First-principles data

r2SCAN run on V₅Mo₂ (I4/mmm, no. 139) finished: density of states within about 0.2 eV of the Fermi level = 1.212 states/eV per atom
r2SCAN run on RuNiCuGa (F4̄3m, no. 216) (remark: without LO-TO splitting) finished: top optical phonon = 244 cm-1
LDA run on BaCu₂ (Fd3̄m, no. 227), on the lattice of BaPd2 finished: density of states within about 0.2 eV of the Fermi level = 0.342 states/eV per atom
PBEsol run on B₄P₂AsSb (Pmm2, no. 25) (remark: doubtful) finished: mean electronic relative permittivity = 10.41, mean lattice thermal conductivity at 300 K = 176.6 W/(m K), mean lattice thermal conductivity at 300 K with a single isotope of each element = 209.3 W/(m K), long-wavelength refractive index (mean over directions) = 3.227
r2SCAN run on Ba₂Ni₂In (R3̄m, no. 166), at 1 GPa finished: lowest optical phonon at the zone centre (negative if imaginary) = 31.59 cm⁻¹
spline MEAM (force field) run on Si (C2/m, no. 12), -1% uniaxial strain along [100] finished: energy relative to the unstrained cell = 0.595 meV/atom, uniaxial stress, positive in tension = -0.863 GPa
DD-RSH-CAM run on Rb₂TaSCl₅ (I4mm, no. 107) finished: calculated smallest direct gap = 4.969 eV
rVV10 run on TlSnI3 (R-3) finished: calculated band gap = 1.79 eV